compound	theory	result
Pm-3m NbRh3(110) on Fd-3m La2Zr2O7(110)	r2SCAN+rVV10	shortest interatomic distance across the interface 2.02 angstrom; interface dipole barrier 1.35 eV
orthorhombic Ni3B (001) on a tetragonal ZrO2 (101) substrate	r2SCAN+rVV10	shortest interatomic distance across the interface 1.92 angstrom; interface dipole barrier 0.619 eV
monoclinic Cu6Sn5 (001) on a cubic InSb (110) substrate	r2SCAN+rVV10	shortest interatomic distance across the interface 2.53 angstrom; interface dipole barrier 0.0400 eV
cubic Au (100) on a tetragonal Rb2CaH4 (001) substrate	r2SCAN+rVV10	shortest interatomic distance across the interface 1.79 angstrom; interface dipole barrier 3.97 eV
tetragonal Sn (100) on a rhombohedral Sb2Te3 (0001) substrate, fit 2	r2SCAN+rVV10	shortest interatomic distance across the interface 3.33 angstrom; interface dipole barrier -0.246 eV
orthorhombic PtSi (011) on a cubic InP (110) substrate	r2SCAN+rVV10	shortest interatomic distance across the interface 2.23 angstrom; interface dipole barrier 0.333 eV
P-1 CaGe2O5(100) on P43212 SiO2(001)	r2SCAN+rVV10	shortest interatomic distance across the interface 1.64 angstrom
cubic Ta (110) on a rhombohedral ZnPtF6 (01-12) substrate	r2SCAN+rVV10	shortest interatomic distance across the interface 2.06 angstrom; interface dipole barrier -1.65 eV
cubic TiW (100) [bcc (100)] on a tetragonal BaAl2Te4 (100) substrate	r2SCAN+rVV10	shortest interatomic distance across the interface 2.76 angstrom; interface dipole barrier 0.0256 eV
cubic Au (110) on an orthorhombic Ba2ZnSb2 (011) substrate, fit 4	r2SCAN+rVV10	shortest interatomic distance across the interface 2.60 angstrom; interface dipole barrier 1.35 eV
hexagonal SrAgP (10-10) on a cubic Si (100) substrate	r2SCAN+rVV10	shortest interatomic distance across the interface 2.28 angstrom; interface dipole barrier -1.26 eV
P63/mmc Ti(0001) on Cmc21 Al4CO4(110), fit 2	r2SCAN+rVV10	shortest interatomic distance across the interface 1.98 angstrom; interface dipole barrier 0.304 eV
Fm-3m Au(110) on P-4m2 Si3Ge(112) [diamond structure (110)], fit 3	r2SCAN+rVV10	shortest interatomic distance across the interface 2.34 angstrom; interface dipole barrier 0.0323 eV
hexagonal MoP (10-11) on a rhombohedral LiTaO3 (11-20) substrate	r2SCAN+rVV10	shortest interatomic distance across the interface 2.04 angstrom; interface dipole barrier -0.462 eV
Fm-3m ZrC(100) on Pca21 ZrO2(100)	r2SCAN+rVV10	shortest interatomic distance across the interface 2.10 angstrom; interface dipole barrier -1.28 eV
P6/mmm LaZn5(0001) on P42/mnm MgSb2O6(101), fit 2	r2SCAN+rVV10	shortest interatomic distance across the interface 2.02 angstrom; interface dipole barrier -1.26 eV
cubic Au (111) on an orthorhombic InS (010) substrate	r2SCAN+rVV10	shortest interatomic distance across the interface 2.44 angstrom; interface dipole barrier -0.896 eV
cubic SrN2O6 (100) on a cubic BeS (100) substrate	r2SCAN+rVV10	shortest interatomic distance across the interface 1.63 angstrom
hexagonal Ti2AlN (0001) on a hexagonal CrSi2 (10-10) substrate	r2SCAN+rVV10	shortest interatomic distance across the interface 2.31 angstrom
Pm-3m PrCd(111) on P63/mmc MoS2(0001)	r2SCAN+rVV10	shortest interatomic distance across the interface 2.91 angstrom; interface dipole barrier -2.16 eV
cubic ThGe (100) on a tetragonal ZrSiO4 (110) substrate	r2SCAN+rVV10	shortest interatomic distance across the interface 2.31 angstrom; interface dipole barrier -0.306 eV
orthorhombic Hf3AlN (001) on a cubic CdS (110) substrate	r2SCAN+rVV10	shortest interatomic distance across the interface 2.46 angstrom; interface dipole barrier -0.947 eV
P41212 Ti5Si4(001) on Fd-3m Si(111)	r2SCAN+rVV10	shortest interatomic distance across the interface 2.37 angstrom; interface dipole barrier -1.08 eV
tetragonal ZnF2 (101) on a trigonal SiO2 (10-10) substrate	r2SCAN+rVV10	shortest interatomic distance across the interface 1.63 angstrom
tetragonal ZrS (001) on a trigonal Ge2As2Te5 (0001) substrate	r2SCAN+rVV10	shortest interatomic distance across the interface 3.20 angstrom; interface dipole barrier -0.891 eV
Fm-3m Ag(111) on Fm-3m CaF2(111)	r2SCAN+rVV10	shortest interatomic distance across the interface 2.69 angstrom; interface dipole barrier 0.680 eV
orthorhombic Cu3Al (100) on a tetragonal BaAu2O4 (110) substrate	r2SCAN+rVV10	shortest interatomic distance across the interface 1.75 angstrom; interface dipole barrier 0.0474 eV
cubic Na2Te (111) on a cubic Si (111) substrate	r2SCAN+rVV10	shortest interatomic distance across the interface 2.68 angstrom
Fm-3m Au(111) on C2/c YNbO4(010)	r2SCAN+rVV10	shortest interatomic distance across the interface 2.56 angstrom; interface dipole barrier 0.569 eV
hexagonal Zn (0001) on a hexagonal BeO (10-10) substrate	r2SCAN+rVV10	shortest interatomic distance across the interface 2.27 angstrom; interface dipole barrier 0.862 eV
tetragonal MoB (001) on a cubic InSb (110) substrate	r2SCAN+rVV10	shortest interatomic distance across the interface 2.36 angstrom; interface dipole barrier 0.609 eV
cubic PbSe (100) on a tetragonal AgLaOS (001) substrate	r2SCAN+rVV10	shortest interatomic distance across the interface 2.59 angstrom